clean Cu(111) surface, surface Cu atom (bonded to 9 Cu, and to N of the adsorbate; 0.2 Å above the adsorbate-free surface's top heavy atom; one of 2 alike) beside the adsorbed product of the step SiMe3* → SiMe2* + Me* (earlier: SiMe3(NMe2) dissociates at its bond to NMe2), adsorbed at a surface density of 1.14 × 10¹⁴ per cm²; r2SCAN ΔSCF on r2SCAN+rVV10 geometries (remark: its lab check passed, but had no case like this; the product may have lower forms); Fermi-referenced Cu 2p3/2 XPS binding energy calibrated to a single measured peak: 932.44 eV; Cu 2p3/2 relative binding energy (substrate line set to zero): -0.36 eV; Cu 2p3/2 initial-state shift vs. the substrate line: -0.27 eV; Cu 2p3/2 final-state shift vs. the substrate line: -0.09 eV